HSE06@PBE predicts that RuOS in Pmn21 (-0.8% biaxial strain in the (001) plane) has a calculated E_g of 2.74 eV.